First-principles data

TaSi2 in contact with Si(110), with Ca segregation
functional: r2SCAN with HSE06 band edges
remark: this method failed its lab check
n-type Schottky barrier height: 0.16 eV
p-type Schottky barrier height: 0.96 eV

Nb(110) (Im-3m) deposited on PrOBr(001) (P4/nmm)
functional: r2SCAN+rVV10 with HSE06 band edges
remark: this method failed a lab check: a barrier's change between two metals on one substrate; 4f levels left out
n-type Schottky barrier height: 1.39 eV
p-type Schottky barrier height: 3.99 eV

GaN covered by amorphous Sc0.7Al0.3O0.91N0.39
functional: r2SCAN with hybrid band edges
remark: a learned potential made the glass; this method failed a lab check: barrier for electrons
conduction band offset (CBO, Sc0.7Al0.3O0.91N0.39 minus GaN): 1.271 eV

Au2Ga on Ga2AsP(110)
functional: r2SCAN with HSE06 band edges
remark: this method failed its lab check
n-type Schottky barrier height: 1.29 eV
p-type Schottky barrier height: 0.52 eV

ScZn12 on Si(001)
functional: r2SCAN with HSE06 band edges
remark: this method failed its lab check
n-type Schottky barrier height: 0.21 eV
p-type Schottky barrier height: 0.91 eV

NiAl(110) (Pm-3m) deposited on LaInO3(100) (Pnma)
functional: r2SCAN+rVV10 with HSE06 band edges
remark: this method failed a lab check: a barrier's change between two metals on one substrate
n-type Schottky barrier height: 1.23 eV
p-type Schottky barrier height: 3.12 eV

ZrSi2 on Si(110), with segregated W
functional: r2SCAN with HSE06 band edges
remark: this method failed its lab check
n-type Schottky barrier height: 0.53 eV
p-type Schottky barrier height: 0.59 eV

1L InSe/Ta2Se interface
functional: r2SCAN+rVV10 with HSE06 band edges
remark: this method failed a lab check: a barrier's change between two contacts, against spectra
n-type Schottky barrier height: 0.08 eV
p-type Schottky barrier height: 2.332 eV